When orthorhombic GaVO₄ (C222₁) is calculated with r2SCAN+U, the mass density is 2.82 g/cm³ and the formation energy with respect to competing phases is 36 meV/atom. We ran r2SCAN on monoclinic Sr₂YbMgSi₂O₈ (P2₁/c) and found that its average volume per atom is 12.5 Å³ per atom. We ran r2SCAN+U on CuPdO2 (I4122) and found that its mass density is 7.22 g/cm³ and its formation energy with respect to competing phases is -25 meV/atom. When B2NOF7 (P1) is calculated with r2SCAN+rVV10, the modulus of elasticity in shear is 9 GPa and the elastic modulus (E) is 24 GPa. When triclinic CaCu₂SnGeTe₄ (P1) is calculated with r2SCAN, of the electrons alone, at long wavelengths, the refractive index (RI) is 4.527 and the birefringence Δn is 0.549. We ran r2SCAN on Zn3SeS2 (Imm2) and found that its mass density is 4.56 g/cm³, its formation energy with respect to competing phases is 6 meV/atom and its cohesive energy (E_coh) is 3.07 eV per atom. When tetragonal Ba₂OsIr₃B₄ (P4̄m2) is calculated with r2SCAN, the modulus of elasticity in shear is 61 GPa and the elastic modulus (E) is 153 GPa. When tetragonal Li₃Nd₂BiTe₂O₁₂ (I4₁/acd) (temperature: 300) is calculated with r2SCAN, the LTC in the direction of easiest heat flow at 300 K from the phonon Boltzmann equation at the r2SCAN level is 2.63 W/m·K, the r2SCAN-BTE orientationally averaged lattice thermal conductivity at 300 K in the isotopically pure limit is 2.57 W/m·K, the four-phonon scattering fraction for heat-carrying modes at 300 K from the Boltzmann transport equation with r2SCAN is 10.3 %, the Λ at κ_cum/κL = 0.5 (r2SCAN phonon BTE, 300 K) is 74.5 nm, the κL along a at 300 K (BTE, r2SCAN) is 2.52 W/m·K and the phonon thermal conductivity along b at 300 K from r²SCAN Boltzmann transport calculations is 2.52 W/m·K. We ran HSE06 on orthorhombic Nb₂O₃F₃ (Cmm2) and found that its magnetization M is 0.00 μB per atom. We ran r2SCAN+rVV10 on tetragonal AuAlTe₂ (I4̄2d) and found that its bulk modulus is 59 GPa. We ran HSE06 on filled skutterudite CeFe4P12 (Im-3) and found that its fraction of the scattering of heat-carrying phonons arising from four-phonon (4ph) processes in an HSE06 Boltzmann transport calculation at 300 K is 3.3 %. When ZnGaSbTe (R3m) is calculated with HSE06, the average volume per atom is 29.0 Å³ per atom. When monoclinic MgBeTi₂V₂O₈ (P2₁) is calculated with r2SCAN+U, the calculated energy of the absorption threshold above the fundamental gap is 0.00 eV, the birefringence at 589 nm is 0.645 and the n at 589 nm is 2.12. We ran HSE06 on trigonal Al₂Rh₄O₉ (P3̄c1) and found that its calculated band-gap energy is 3.29 eV. We ran r2SCAN+rVV10 on a (101̄1)-oriented surface of ternary skutterudite Ge₃Ir₂Se₃ (R3̄) and found that its E_surf is 1.20 J m⁻². When orthorhombic CsYMnSe₃ (Cmcm) is calculated with r2SCAN+rVV10, the mass density is 4.70 g/cm³, the formation energy with respect to competing phases is -8 meV/atom and the cohesive energy (E_coh) is 4.48 eV per atom.